Computed values

δ′-NbN; PBEsol+DMFT; highest long-lived on-site d-electron moment in the paramagnetic (PM) phase: 0.071 μB; highest instantaneous on-site magnetic moment of the d electrons: 1.565 μB; quasiparticle mass renormalisation: 1.074
NbMnRuIr (F-43m), +1% biaxial strain in the (111) plane, other dimensions held; DFT-LDA; DOS within ~0.2 eV of E_F: 0.435 states/eV per atom; average Fermi velocity: 3.879 10⁵ m/s; spin polarization near the Fermi level: 28.19 %; max. atomic spin moment m_s: 3.587 μB
NaGaGeO4 (#82); MS0; E_f: -1.97 eV per atom
Sc3As2S (#164); DFT (PBEsol); lowest zone-centre optic mode frequency (negative when imaginary): 123.7 cm⁻¹
Zr3TiSe2Te6 (#10); HSE06+D3(BJ); E_f: -1.10 eV per atom
Y6TeO12 (R-3); GW (G0W0@r2SCAN); theoretical minimum direct energy gap: 5.421 eV
ScAl2BN4 (#6); RPA@r2SCAN (remark: doubtful: the cell and its end members may not have kept one structure); E_mix (ref. ScAl3N4 and ScB3N4, both Pm): 168.1 meV per atom
TiCr2 (Fd-3m), -3% biaxial strain in the (001) plane; DFT (PBEsol); DOS within ~0.2 eV of E_F: 0.544 states/eV per atom; strain energy: 23.79 meV per atom; average in-plane normal stress (+ tensile, − compressive): -10.08 GPa
CsVN2 (#227); vdW-DF3-opt2; frequency of the highest optical mode at Γ in the computed cell: 1028 cm⁻¹
Ga6N4PAs (P3m1); PET-OMAD-S (machine-learned potential); lowest zone-centre optic mode frequency (negative when imaginary): 54.80 cm⁻¹
Hg4Se3Te (R3m), -1.2% biaxial strain in the (11-20) plane; hybrid DFT (HSE06); theoretical band gap: 0.00 eV
rock-salt InP (Fm-3m), -2.25% uniaxial strain along [111]; DFT (r2SCAN); DOS within ~0.2 eV of E_F: 0.492 states/eV per atom; average Fermi velocity: 7.009 10⁵ m/s; strain energy: 3.443 meV per atom; axial stress under uniaxial loading (tensile positive): -2.247 GPa
Pb4MgS3Se2 (I4mm); DFT (PBEsol); hole effective mass m_h* harmonically averaged over directions: 0.237 m₀
Cu2CdTiS4 (#121), -1% uniaxial strain along [100]; DFT (r2SCAN); strain energy: 0.250 meV per atom; axial stress under uniaxial loading (tensile positive): -0.395 GPa
TiNb2VN4 (#25); PET-OMAD-S (machine-learned potential); atomic volume: 9.6 A^3/atom
LaCN2I (#11); hybrid DFT (HSE06); theoretical minimum direct energy gap: 3.174 eV
ordered BaGa0.5Al0.5 (#160); DFT (r2SCAN) (remark: doubtful); DOS within ~0.2 eV of E_F: 0.462 states/eV per atom; average Fermi velocity: 2.584 10⁵ m/s
AuSn2Sb (C2/m); PET-OMat-S (machine-learned potential); atomic volume: 26.5 A^3/atom
Ti5Si (#65); DFT (PBEsol) (remark: doubtful: it relaxed to a cell whose proportions differ from the given one's by over 8%); atomic volume: 15.6 A^3/atom
Cd2Sn2S3Se (#160); hybrid DFT (HSE06); theoretical minimum direct energy gap: 0.679 eV
YTiPt (P4/nmm); hybrid DFT (HSE06); lowest zone-centre optic mode frequency (negative when imaginary): 80.69 cm⁻¹
SrCO3 (#44); AM05 (remark: doubtful: it includes the strain energy of another functional's geometry); E_f: -2.25 eV per atom [experimental value: SrCO3 (Pnma): formation enthalpy = -290.9 kcal/mol (298 K)]
CaRhGeSi2 (#107), on the lattice of SrRhGeSi2; DFT (r2SCAN); average nearest-neighbor distance: 2.550 Å; average nearest-neighbor distance at the 17-coordinate Ca site: 3.324 Å
CaGa2P2O7 (#155), on the lattice of CaGa2As2O7; hybrid DFT (HSE06) (remark: without LO-TO splitting); maximum zone-center phonon frequency (no LO-TO splitting): 1019 cm⁻¹